Y2SnC (P6_3/mmc) by r²SCAN+SOC -> formation energy per atom -0.7 eV per atom